First-principles data

Au2In2Bi (Cmc21) | r2SCAN | worst-axis resistivity scaling figure of merit ρ$_{0}$ × λ: 22.9 ×10⁻¹⁶ Ω m²
In$_{2}$Mg$_{3}$S$_{6}$ (#146) | r2SCAN+rVV10 | pressure derivative of the band gap: 19.5 meV/GPa | calculated ∂E$_{g}$/∂(ln V): -0.76 eV | calculated a$_{V}$ (lowest direct gap): -0.76 eV | hydrostatic bulk modulus: 39.1 GPa
Al$_{2}$GeS$_{4}$ (#66) | r2SCAN | theoretical density: 2.89 g/cm3
C$_{8}$H$_{10}$N$_{2}$O$_{4}$ (#2) | r2SCAN+rVV10 | avg. Bader vol. (C): 8.3 Å³ | avg. Bader vol. (H): 4.2 Å³ | avg. Bader vol. (O): 16.3 Å³ | avg. Bader vol. (N): 14.9 Å³
beta-Zn$_{3}$BO$_{7}$P | r2SCAN | number of 2p electrons per oxygen atom in filled states: 5.2 | band center ε_2p − E$_{VBM}$ of occupied O states: -3.26 eV
Cu$_{6}$PdRh (#123) | r2SCAN | volume-normalised absorption cross-section of a small spherical particle in water over 400–700 nm: 18 μm²/μm³ | volume-normalised absorption cross-section of a small spherical particle in water over 700–1350 nm: 4.9 μm²/μm³
Ba2Sr3Al5Sn (P-6m2) | r2SCAN | Ba 5d contribution to N(E$_{F}$) in states per eV per Ba atom: 0.43 | Sr 4d contribution to N(E$_{F}$) in states per eV per Sr atom: 0.23 | Al 3p contribution to N(E$_{F}$) in states per eV per Al atom: 0.33 | Sn 5s contribution to N(E$_{F}$) in states per eV per Sn atom: 0.006 | Sn 5p contribution to N(E$_{F}$) in states per eV per Sn atom: 0.46
MgSn3Cl8 (C222) | r2SCAN+SOC | magnitude of the valence-band spin splitting: 0.00 meV | conduction-band spin splitting: 34 meV | spin-splitting strength α in the conduction band: 0.22 eV Å